Compound, Symmetry, Method, Volume [Å³ per atom]
LiBa4Cu3O6, Im-3m, r²SCAN, 17.9
Tl4Al2O5, C2, HSE, 18.6
RbLuW2O8, P-3m1, r²SCAN, 19.5
Li4ZnBeO4, I-42m, r²SCAN, 8.4